Simulation summary

RPBE ΔSCF on r²SCAN+rVV10 geometries run on clean Co(0001) surface, surface Co atom (bonded to 9 Co, and to O of the adsorbate; 0.2 Å above the adsorbate-free surface's top heavy atom) beside intact adsorbed BuOH, surface coverage 1.19 nm⁻² (remark: its lab check passed, but had no case like this; its calibration, in a metal, may not carry over; about the mean of a spin-split line) finished: Co 2p3/2 core-level binding energy relative to E_F (calibrated against one experimental peak) = 778.15 eV